We ran r2SCAN-L on In$_\text{Pd}$ in TiPd$_{2}$ in I4/mmm, No. 139 (1-in-18 replacement) (remark: doubtful: it includes the strain energy of another functional's geometry) and found that its energy of substitution is -0.08 eV. When Sn substituting for In in LaScIn in P4/nmm (1 in 8) is calculated with DFT-LDA (remark: doubtful: it includes the strain energy of another functional's geometry), the energy of substitution is -0.78 eV. We ran r2SCAN meta-GGA on Zr$_\text{Hf}$ in HfCo$_{2}$Al in Fm-3m, No. 225 (1-in-8 replacement) and found that its energy of substitution is 0.19 eV. When S$_\text{N}$ in Ti$_{4}$InGeN$_{2}$ in P-6m2, No. 187 (1-in-8 replacement) is calculated with MS1 (remark: doubtful: it includes the strain energy of another functional's geometry), the energy of substitution is 2.39 eV. We ran optB88-vdW on Sn$_\text{In}$ in Ca$_{2}$Zn$_{4}$InGa$_{3}$ in P-4m2, No. 115 (1-in-4 replacement) (remark: doubtful: it includes the strain energy of another functional's geometry) and found that its energy of substitution is 0.24 eV. When Nb$_\text{Ti}$ (site 1 of 2) in D024 TiPd$_{3}$ in P6$_{3}$/mmc, No. 194 (1-in-12 replacement) is calculated with SevenNet-l3i5 (machine-learned potential), the energy of substitution is 0.97 eV. When Br$_\text{Cl}$ (site 2 of 2) in Na$_{2}$CaPbCl$_{6}$ in R3, No. 146 (1-in-18 replacement) is calculated with SevenNet-0+D3(BJ) (machine-learned potential), the energy of substitution is 0.36 eV. When Ti substituting for Zr in Sc3ZrSn2N2 in P3m1 (1 in 4) is calculated with MACE-MPA-0 (machine-learned potential), the energy of substitution is 0.23 eV.